At the DFT-HSE06 level, a regular Si-Si bond with an added H atom near the SiO2/Si0.75Ge0.25(001) interface, Si0.75Ge0.25 strained to Si (located in Si0.75Ge0.25, interface 1 at a distance of 1.5 Å) (remark: one site in one model; shallow levels aren't counted; the passivant doesn't stay bonded at the defect; the defect moves or rebonds away from this site) shows a stable charge state q at E_F = E_V (Si0.75Ge0.25) of 1 e and a stable charge state at the CBM of Si0.75Ge0.25 of -1 e.
At the rev-vdW-DF2 level, SiH3CH3/Si-terminated TaSi2(10-12) with an F precoverage of 15.7 nm⁻² (in-plane cell area 1.53 nm²) (remark: this method missed its lab check on clean surfaces; the surface itself rearranges; the layer rearranges into a lower form than its reference; the layer has a lower arrangement that the search missed; the search may have missed a lower arrangement of the layer; may include a further rebuilding of the surface) shows a ΔE_ads (negative for stable adsorption) of -0.31 eV.
At the rev-vdW-DF2 level, cyclo[C(CH2)CCCHCH(O)] adsorbed on Ir(100) shows a smallest bond length between C of the adsorbate and Ir of the surface of 2.01 angstrom, a smallest bond length between O of the adsorbate and Ir of the surface of 2.05 angstrom, a maximum C–C bond distance in the adsorbate of 1.58 angstrom and a C–O bond length in the adsorbate of 1.43 angstrom.
At the r²SCAN + Kubo-Greenwood on PBEsol geometries level, randomly located carbon interstitial defects (C_i) in CoAl intermetallic (Pm-3m) (c = 2.8/100 per lattice site, FM starting guess, static ions, averaged over current directions) (remark: not checked against measurements; over 15% unsure, as the sampled cells differ; some moments ended antiparallel, which may not be the lowest order; this functional tends to overestimate metals' moments) shows a spin-up residual resistivity (spin parallel to the initial moments) of 160 micro-ohm cm and a residual electrical resistivity of the down-spin subband alone (initial moments taken as spin up) of 150 micro-ohm cm.
According to r²SCAN (VASP), O on As's site at the antiphase boundary on (110) in GaAs (F-43m) (after sliding sideways from the ideal structure, charge +1) (remark: the charge may not stay on the guest) has a net atomic charge of O from Bader analysis, site nearest the fault plane of -1.2 e, a closest oxygen–gallium contact at the position nearest the plane of the fault of 1.949 angstrom, a distance of the O atom from its nominal position when occupying the site nearest the fault plane of 0.81 angstrom, a Bader charge of O far from the fault of -1.2 e, a shortest O–Ga bond length far from the fault of 2.015 angstrom and a distance of the O atom from its ideal site in the bulk-like region far from the fault of 0.47 angstrom.
At the r²SCAN ΔSCF level, the Al_{La}-Al_{La} complex in hexagonal La2O3 (P-3m1) (charge 0, atom: O with 5 La at 2.44 to 2.86 Å, 3.6 Å from the defect) (remark: such values missed their lab check) shows an O 1s XPS chemical shift vs. the equivalent site in the defect-free crystal of -0.23 eV, an O 1s binding energy minus its site-averaged value in the defect-free lattice of -0.50 eV, an O 1s BE shift due to initial-state effects, relative to the same lattice site in the pristine bulk of -0.30 eV and a core-hole screening component of the oxygen 1s XPS chemical shift vs. the same crystallographic site in the defect-free crystal of 0.07 eV.
According to ωB97M-V/SMD//B3LYP-D4, the Si(OH)F2-OSiH3 cluster model of SiO2 at the fourth transition state of its aqueous Si-O bond cleavage by F⁻ (4 further explicit waters, etchant at 1 mol/L, associative path; at this point: H transfer) has a Wiberg bond index (WBI) for the Si-O bond to the departing group of 0.44, an IAO partial charge of the central Si of 1.92 e and an IAO charge q(O) of the leaving atom of -0.93 e.
According to rev-vdW-DF2, surface Rh(CH2CHCH2)(CO)2 splitting into Rh(CH2CHCH2)(CO) and CO, all adsorbed, on Al/Rh-terminated RhAl(110) precovered with 4.0 C2H5 per nm² (in-plane cell area 1.01 nm²) (remark: this method missed its lab check on clean surfaces' barriers; the layer rearranges into a higher form than its reference, and a lower one may exist) has a barrier height from the adsorbed reactant to the transition state of 0.12 eV.
At the RPBE on r²SCAN geometries level, Ge migration by the vacancy mechanism in Nb4N3 (I4/mmm) (on Nb's site, paired with a vacancy of Nb) (remark: the same calculation in r2SCAN missed its lab check) shows an E_a for diffusion at constant c_v of 2.94 eV.
According to r²SCAN with a full core hole, an O atom (neighbours Ga at 1.79 Å (which has 4 O), Ga at 1.93 Å (5 O), In at 2.17 Å (6 O)) in amorphous InGaO_x (In/Ga = 1/5) (defect-free cell from quench 3, reconstructed into a lower-energy geometry, 1 eV spectral smearing, energy scale anchored to the experimental peak of ZnO) (remark: not checked against measurements; a learned potential made the glass) has an O K-edge absorption cross section at the 1st of 3 peaks of 1.31 Mb, a X-ray absorption cross-section σ at the 2nd of 3 O K-edge peaks of 0.78 Mb and a σ_peak (O K-edge XAS, peak 3 of 3) of 0.70 Mb.
At the LAK on r²SCAN geometries level, InSb (F-43m) at a substitutional Si doping level of 9.0×10²⁰ cm⁻³ (Sb-site dopant fraction x = 6.25%) (periodic doping, neutral charge state, lattice vectors held at pristine r2SCAN+rVV10 values, SOC off) (remark: not checked against measurements) shows a valence band maximum relative to the Fermi level in the undoped crystal with the same hole density and a uniform neutralising background of 0.303 eV.
According to DFT-HSE06, the Sn_{Ga}-Zn_{Ga} complex in beta-Ga2O3 (charge +1, spin 1/2, on the Ga site with 4 O at a mean 1.84 Å and the Ga site with 6 O at a mean 2.00 Å, about Cs symmetry, nucleus: Zn with 4 O at 1.87 to 2.02 Å, part of the defect, 2.02 Å from the atom with the most spin) (remark: the isotropic part lacks core polarization) has an a_iso(⁶⁷Zn) of -20.6 MHz and a ⁶⁷Zn dipolar hyperfine coupling T (A∥ = a_iso + 2T) of 3.17 MHz.
At the DFT-r2SCAN level, a Zn atom (bonded to 4 O; 2.73 Å from the defect) at interstitial H (charge -1; as H on metal; nearest metals Ga at 1.6 Å, In at 1.9 Å, Zn at 2.7 Å, Zn at 3.0 Å and Ga at 3.2 Å) in amorphous In-Ga-Zn oxide (In:Ga:Zn = 2:1:3) (remark: such values missed their lab check; a learned potential made the glass; usually not the lowest form at this charge) shows a nuclear quadrupole coupling constant C_Q of ⁶⁷Zn of -11.4 MHz and a η (EFG) of 0.89.
According to r²SCAN ΔSCF, Ga on Al's site next to a vacancy of Al in wurtzite AlN (P63mc) (charge -3, atom: Ga with 4 N at 1.85 to 2.00 Å, part of the defect) (remark: such values missed their lab check, which had only other elements) has a Ga 2p BE shift referenced to the gallium-on-aluminum defect with charge 0 of -1.69 eV, an initial-state contribution to the Ga 2p core-level shift relative to substitutional Ga on the Al site in charge state 0 of -1.68 eV and a core-hole screening contribution to the Ga 2p binding-energy shift with respect to substitutional Ga_Al with charge 0 of -0.01 eV.
At the optB88-vdW//rev-vdW-DF2 level, the reaction Al(CH3)2Cl* → Al(CH3)2* + Cl* on Al/Ir-terminated IrAl(110) precovered with 15.6 Ir per nm² (1.02 nm² cell) (remark: the same calculation in rev-vdW-DF2 missed its lab check on clean surfaces' barriers; the barrier may be far too high, as the path may not begin at the reactant's lowest pose; the clean surface's value is doubtful) shows a transition-state destabilization relative to the clean surface, both energies referenced to the gas (positive = less stable) of -0.77 eV.
According to PW6B95-D3(BJ)//ωB97X-D3(BJ), the homogeneous gas-phase protolytic reaction between Al(CH3)2Cl and HBr producing Al(CH3)2Br and HCl (remark: the same calculation in ωB97M-V missed its lab check on activation energies; the saddle lies below the separated products) has an activation enthalpy ΔH‡ at 298 K for the singlet pathway from isolated reactants of -17.6 kJ mol⁻¹.